hexagonal BaCdOSe in P6₃mc, Cu substitutional on Cd (Cu_Cd), 1 of 8 replaced; vdW-DF2 (remark: doubtful: it includes the strain energy of another functional's geometry); substitution energy 1.59 eV
ZnCdMnNbO6 in P1; r2SCAN; E_f -2.09 eV/atom
monoclinic SrMg₃Hf₂Zr₂Sb₈ in C2/m; PBEsol (remark: doubtful); DOS near E_F (about ±0.4 eV) 0.378 states/eV per atom
hexagonal PdTe; r2SCAN; E_f -0.36 eV/atom [lab value: formation enthalpy -37.7 kJ/mol (kotulskite, 298.15 K)]
monoclinic zirconium silicide (ZrSi₂) in C2/c, In substitutional on Si (In_Si) (next to 4 Si and 4 Zr), 1 of 20 replaced; HSE06; substitution energy 0.70 eV
orthorhombic Mg-Cd-Ag-Cu compound MgCdAgCu in F222; MS0; DOS near E_F (about ±0.4 eV) 0.268 states/eV per atom
monoclinic Y-Zn-Sn compound Y₆Zn₅Sn in C2/m, In substitutional on Zn (In_Zn) (site 2 of 3), 1 of 10 replaced; WC (remark: doubtful: it includes the strain energy of another functional's geometry); substitution energy -0.64 eV
monoclinic NbSe₂Br₂ in C2/m, nanosheet, 2 ML; r2SCAN+D3(BJ)-ATM; ionization potential 5.44 eV
monoclinic lead cadmium tin selenide (Pb₄Cd₃SnSe₈) in Pm, neutral Sn-on-Pb antisite (Sn_Pb) (site 1 of 4), 32-site supercell, all Δμ = 0 relative to the elemental phases; r2SCAN+rVV10 (remark: doubtful: it includes the strain energy of another functional's geometry); defect formation energy 0.53 eV
triclinic Cu₄Ge₂SeS₅ in P1; r2SCAN; E_f -0.40 eV/atom
orthorhombic hafnium gallium nitride (Hf₃GaN) in Cmcm, neutral H interstitial (Hᵢ), 30-site supercell, all Δμ = 0 relative to the elemental phases; r2SCAN; defect formation energy -0.56 eV
BaCaMgZn in F-43m, neutral C interstitial, 32-atom cell; MGGAC; DOS near E_F (about ±0.4 eV) 0.757 states/eV per atom
trigonal RuTlTeO₆ in P312, (112̄0) surface plane, d_slab = 10.5 Å; HISS; electron affinity (EA) 6.79 eV
trigonal lithium gallium lead oxide (LiGaPb₂O₆) in P3̄1m; MACE-MPA-0 (machine-learned potential); elastic stiffness constant C44 44.90 GPa; ν (Hill average) 0.316; aggregate compressional wave velocity V_P 5.065 km/s; aggregate shear-wave velocity V_S 2.627 km/s; Debye temperature (elastic) 378.7 K
monoclinic Mg-Y-Ru compound Mg₃Y₄Ru₂ in P2/m, neutral Mg-on-Ru antisite (Mg_Ru), 36-site supercell, all Δμ = 0 relative to the elemental phases; TM (remark: doubtful: it includes the strain energy of another functional's geometry); defect formation energy 0.60 eV
trigonal chromium titanium hafnium nitride (CrTiHfN₃) in P3m1, (112̄0) surface plane, d_slab = 7.7 Å; PBEsol (remark: not the ground state); ⟨d_NN⟩ 2.024 Å; slab thickness d between the centres of the outermost atoms 6.171 Å; shortest interatomic contact 1.958 Å